Formula	Space group	Case	Theory	Remark	Result
CsNa2H3	Immm	neutral H vacancy (4-fold site), 30-atom cell, from the pure elements	PET-OMat-S (machine-learned potential)	-	formation energy 0.90 eV
Ca3LaTi4O12	Pm, #6	Sc_Ti (site 2 of 2), 1/8 substitution	hybrid DFT (HSE06)	-	density of states within about 0.4 eV of the Fermi level 0.111 states/eV per atom
BaCa4Zn	P4/mmm, #123	(110) facet, slab thickness = 8.1 Å	DFT (LDA)	doubtful: it includes the strain energy of another functional's geometry	surface energy 0.53 J/m²
W5Mo	P4/mmm	-	MS0	-	density of states within about 0.2 eV of the Fermi level 0.487 states/eV per atom
Ba3Sc2Bi4	C2/m, #12	(110) facet, slab thickness = 13.8 Å	hybrid DFT (HSE06)	-	surface energy 0.50 J/m²
Mg2Y3Au2AgIn	Amm2	(110) surface, 7.7 Å film	hybrid DFT (HSE06)	-	work function 3.42 eV
Li4SeO5	C2/c	V substituting for Se, 1 in 4	SCAN	doubtful: it includes the strain energy of another functional's geometry	substitution energy -4.62 eV
InSbSe3	P3m1, #156	2D form, 2-layer-thick film	r2SCAN+D3(BJ)-ATM	doubtful	electron affinity 4.36 eV
ScPt3Al2	P6_3/mmc, #194	(10-10) facet, slab thickness = 7.4 Å	r2SCAN+SOC	-	work function 4.55 eV
La2HfO5	C2/c	neutral Hf interstitial, 48-atom cell	hybrid DFT (HSE06)	doubtful: two programs disagree under PBEsol	largest spin moment on one atom 0.425 μB
titanium (Ti)	C2/m, #12	-	DFT (r2SCAN)	-	density of states within about 0.4 eV of the Fermi level 1.262 states/eV per atom
Li4Sr3Ge2N6	C2/m, #12	C_N (5-fold site), 1/18 substitution	DFT (r2SCAN)	-	substitution energy 2.95 eV
V2W7	P-3m1, #164	(10-10) facet, slab thickness = 15.2 Å	DFT (r2SCAN)	-	surface energy 3.66 J/m²
Ba2NiSbO6	I4/mmm, #139	Sr_Ba, 1/6 substitution	DFT (r2SCAN)	-	lattice constant a 5.650 Å; lattice constant c 7.985 Å; mean distance from the doped site to its 12 nearest neighbours 2.787 Å; change in volume per atom -1.244 %
La3Pd	Cmcm, #63	-	PET-OMat-S (machine-learned potential)	-	volume 31.7 Å³ per atom
In5AlP4Sb2	Pmm2, #25	-	DD-PBE0	-	computed widest gap near the Fermi level 0.524 eV; computed gap between filled and empty levels 0.524 eV
Sc3Rh2Pt	P4/mmm, #123	-	SevenNet-0 (machine-learned potential)	-	lowest optical phonon at the zone centre (negative if imaginary) 51.46 cm⁻¹
Sc2CuAgO4	C2/m, #12	-	DFT (r2SCAN)	-	electron effective mass 0.68 electron masses
silver tetracyanoborate (AgBC4N4)	P-43m, #215	Ca_Ag, 1/4 substitution	PET-OMat-S+D3(BJ) (machine-learned potential)	-	substitution energy -5.00 eV
Cd7S5Se2	I-4m2	neutral S vacancy (site 2 of 3), 28-atom cell, from the pure elements	DFT (r2SCAN)	-	formation energy 3.01 eV
Ba2CdP2	Cmc2_1, #36	(100) facet, slab thickness = 8.9 Å	DFT (PBEsol)	-	ionization energy 3.39 eV
TaNiGe	Pnma, #62	(100) facet, slab thickness = 9.3 Å	DFT (LDA)	-	density of states within about 0.2 eV of the Fermi level 0.917 states/eV per atom
AgRhAl4Cu4	P4/m, #83	-	DFT (LDA)	-	formation energy -0.40 eV per atom
HfSiC2	P6_3mc, #186	-	hybrid DFT (HSE06)	-	computed widest gap near the Fermi level 1.676 eV; computed gap between filled and empty levels 1.676 eV
La3CrAlS7	P6_3, #173	V_S⁰ (site 3 of 3), supercell of 24 atoms	PBEsol+DMFT	-	largest lasting moment of a d shell in the paramagnet 3.944 μB; largest instantaneous moment of a d shell 4.052 μB
Tl2Se5	C2/m, #12	-	PET-OMat-S (machine-learned potential)	-	lowest optical phonon at the zone centre (negative if imaginary) 26.51 cm⁻¹
ScCuGe	P-62m, #189	(10-10) facet, slab thickness = 11.1 Å	DFT (r2SCAN)	-	density of states within about 0.2 eV of the Fermi level 0.272 states/eV per atom
MgCdZn2Se4	Cm, #8	(010) facet, slab thickness = 10.3 Å	DFT (PBEsol)	-	computed band gap 1.78 eV
Ag2AuGaF6	C2/m, #12	O_i⁰, supercell of 30 atoms	DFT (PBEsol)	-	net spin moment of the cell 2 μB; largest spin moment on one atom 0.531 μB
Ir3Zn7	C2/m, #12	(100) facet, slab thickness = 6.7 Å	hybrid DFT (HSE06)	doubtful: it includes the strain energy of another functional's geometry	surface energy 1.82 J/m²
Ba2MgPtO6	Fm-3m, #225	-	DFT (r2SCAN)	-	density of states within about 0.4 eV of the Fermi level 0.644 states/eV per atom
PtRh3Ni2Al6	I4mm, #107	-	SevenNet-0 (machine-learned potential)	-	formation energy -0.93 eV per atom